decomposition of surface-bound AlH(CH3)2Cl to surface-bound AlH(CH3)Cl and CH3 on aluminum-terminated Al3Ti(110)
functional: rev-vdW-DF2
remark: this method puts whole depositions too far uphill
reaction energy at infinite separation of the adsorbed species: -0.06 eV

CH3C(CH2)(CH3)N* fragmentation step giving CH3C(CH3)N* + CH2* on an Mo(111) slab
functional: optB88-vdW//rev-vdW-DF2
remark: not checked against measurements
reaction energy at infinite separation of the adsorbed species: -0.12 eV

PF2O(a) → PF2(a) + O(a) on the Ir(111) facet
functional: RPBE//rev-vdW-DF2
remark: not checked against measurements
reaction energy at infinite separation of the adsorbed species: 0.54 eV

Ti(NH)I*-to-Ti(HI)N* step over the N/Ti-terminated TiN(100) facet
functional: rev-vdW-DF2
remark: this method puts whole depositions too far uphill
reaction energy at infinite separation of the adsorbed species: 2.72 eV

Ru(0001) with 1.0 F per nm² on its terrace, etch step *RuO + *F → RuOF(g) (the Ru is an adatom, and takes F from the terrace), 1.01 nm² cell
functional: RPBE//r2SCAN+rVV10
remark: not checked against measurements; a structure isn't fully relaxed
surface reaction energy before product desorption: -0.31 eV
ΔEr to the lowest-energy adsorbed product found: -0.78 eV

the reaction Si(CH3)2(OC(CH3)(CHC(CH3)(O)))* → Si(CH3)(OC(CH3)(CHC(CH3)(O)))* + CH3* on Ni(111)
functional: RPBE//rev-vdW-DF2
remark: not checked against measurements
reaction energy at infinite separation of the adsorbed species: 0.02 eV

amorphous HfO2 surface bearing 6.7 OH groups per nm², reaction Hf(NEtMe)4 → HfC12H32N4(H)* (in which the surface's O-H bond parts, with what it took from the surface in brackets; Hf(NEtMe)4 = tetrakis(ethylmethylamido)hafnium) at a full inhibitor layer of acetylacetone (enol) (bound by Hacac + OH* → C5H7O2* + H2O; 3.3 per nm²), surface cell area 1.19 nm²
functional: rev-vdW-DF2//r2SCAN+rVV10
remark: not checked against measurements; a product has no bond to the surface, and might desorb; one patch of a glass that a learned potential made
E(adsorbed products) − E(separated reactants): 0.72 eV

amorphous Al2O3 with 7.2 OH per nm², reaction O-H* + MoOCl4 → O-MoOCl3* + HCl at a full inhibitor layer of butylphosphonic acid (bound by BuPO3H2 + OH* → PC4H10O3* + H2O; 5.4 per nm²), less one molecule per cell,, 1.11 nm² cell
functional: HSE06-D3(BJ)//r2SCAN+rVV10
remark: not checked against measurements; one patch of a glass that a learned potential made; the reference layer relaxed to a lower form; the slab has a lower form
reaction energy between isolated reactants and isolated products: 0.14 eV